## VNbCN (space group I4<sub>1</sub>md)
HSE results
electronic density of states near the Fermi level (within about 0.2 eV): 0.460 states/eV per atom

## Co<sub>3</sub>Ag<sub>2</sub>Ni (space group C2/m)
rev-vdW-DF2 results
remark: doubtful: it includes the strain energy of another functional's geometry
E<sub>form</sub>: 0.32 eV atom⁻¹

## TaZnPtNi (space group I-4m2)
GGA-PBEsol results
incompressibility: 224 GPa

## MgZnTl2F6 (space group Fm-3m)
PET-MAD-S 1.6 (machine-learned potential) results
E<sub>form</sub>: -2.74 eV atom⁻¹

## YCo<sub>2</sub>Sn (space group I4/mmm), constrained to the YRh<sub>2</sub>Sn lattice
r²SCAN results
mean nearest-neighbour distance: 2.868 Å
⟨d⟩ from the Co site to its 14 NNs: 3.056 Å

## KS (space group P-6m2)
r²SCAN results
atomic volume: 30.7 Å³ per atom

## Cd<sub>2</sub>TeS (space group P-4m2)
GGA-PBEsol results
atomic volume: 29.2 Å³ per atom

## K<sub>5</sub>H<sub>4</sub>Br (space group Immm)
LAK results
remark: doubtful: it includes the strain energy of another functional's geometry
E<sub>form</sub>: -0.65 eV atom⁻¹

## Ga4AlP2N2Sb (space group Imm2)
PET-MAD-S 1.6 (machine-learned potential) results
Debye temperature (elastic): 430.2 K

## GeO (space group Imm2), under an applied pressure of 2 GPa
r2SCAN+rVV10 results
remark: without LO-TO splitting
highest optical phonon frequency at Γ: 616 1/cm

## InAl<sub>3</sub>Sb<sub>4</sub> (space group R3m)
r²SCAN results
atomic volume: 30.8 Å³ per atom

## MgV<sub>2</sub>S<sub>6</sub> (space group C2/m), +3% (001) biaxial strain, out-of-plane dimension fixed
HSE results
calculated energy band gap: 1.45 eV

## K<sub>3</sub>Ta<sub>2</sub>PO<sub>9</sub> (space group P-3m1)
optB88-vdW results
atomic volume: 11.4 Å³ per atom

## SrO2 (space group Cmcm), +2% biaxial strain in the (001) plane
DD-RSH-CAM results
calculated smallest direct gap: 7.496 eV

## Ti<sub>4</sub>RuAlN<sub>2</sub> (space group P-6m2)
r2SCAN+D3(BJ)-ATM results
atomic volume: 12.5 Å³ per atom

## MgHgO<sub>2</sub> (space group R-3m), under uniaxial strain of +2.4% in the [0001] direction
HSE results
calculated smallest direct gap: 3.530 eV

## H (space group P6<sub>3</sub>/mmc), under an applied pressure of 2 GPa
r2SCAN+D3(BJ) results
remark: doubtful: two programs disagree under rVV10
softest optical mode frequency at q = 0 (negative if unstable): -235.2 1/cm

## NbIrSn (space group F-43m)
HSE results
calculated smallest direct gap: 1.847 eV

## InAl<sub>3</sub>P<sub>3</sub>Sb (space group Amm2), constrained to the GaAl<sub>3</sub>P<sub>3</sub>Sb lattice
GGA-PBEsol results
softest optical mode frequency at q = 0 (negative if unstable): -34.95 1/cm

## ZrCdGa<sub>2</sub> (space group P4/mmm)
SevenNet-l3i5 (machine-learned potential) results
G<sub>VRH</sub>: 19.80 GPa
E<sub>VRH</sub>: 55.46 GPa
C<sub>11</sub>: 111.8 GPa
C<sub>12</sub>: 81.61 GPa
C<sub>13</sub>: 78.79 GPa
C<sub>33</sub>: 138.2 GPa

## Zr<sub>2</sub>VFe<sub>3</sub> (space group R-3m), under an applied pressure of 16 GPa
r²SCAN results
remark: doubtful
electronic density of states near the Fermi level (within about 0.2 eV): 0.719 states/eV per atom
spin polarization around the Fermi energy: 19.59 %
highest spin moment of any atom: 1.992 μ_B

## Au<sub>2</sub>ZnSiS<sub>2</sub>Te<sub>2</sub> (space group C2)
r2SCAN+SOC results
direction-averaged hole mass m<sub>h</sub> (harmonic mean): 0.738 m₀

## Ba2InO3F (space group P4/nmm), +2% biaxial strain in the (001) plane, other dimensions held
GGA-PBEsol results
energy relative to the unstrained structure: 8.606 meV per atom
⟨σ<sub>∥</sub>⟩ (tension positive): 3.847 GPa

## MgCd<sub>3</sub>S<sub>2</sub>Se<sub>2</sub> (space group Fmm2)
HSE results
calculated energy band gap: 2.24 eV